## InGaZnO4 (amorphous, low density, 5.24 g/cm³), O atom (bonded to 2 In and 1 Ga at 1.83 to 2.11 Å), undefected host, quenched structure no. 8
r²SCAN with semicore states results
remark: such values missed their lab check; a learned potential made the glass
quadrupole coupling C_Q of ¹⁷O: 4.79 MHz

## wurtzite GaN doped with 50% Sc on the cation sites, (0001) layer biaxially strained by +2%, one Ga24Sc24N48 quasirandom cell, no configurational averaging
r²SCAN+rVV10 results
remark: not checked against measurements
electromechanical coupling kt²: 39.6 %

## amorphous In-Ga-Zn-O (In:Ga:Zn = 5:1:6), O atom (bonded to 2 In and 2 Zn at 1.99 to 2.22 Å), undefected host, quenched structure no. 4
r²SCAN results
remark: such values missed their lab check; a learned potential made the glass
quadrupole coupling C_Q of ¹⁷O: 1.41 MHz
field-gradient asymmetry η: 0.72

## aqueous conversion of [Ni(C6H4O2)(H2O)4] (octahedral, triplet, ligand bound by 2 phenolic O) to [Ni(C6H5O2)(OH)(H2O)4] (octahedral, triplet, ligand bound by 1 phenolic O, protonated at phenolic O), balanced by liquid water; ligand, in any protonation state: catecholate
ωB97M-V/SMD//B3LYP-D4 with no outer waters results
remark: not checked against measurements; a structure keeps a stray imaginary mode
standard Gibbs energy change at 25 °C: 32.0 kJ/mol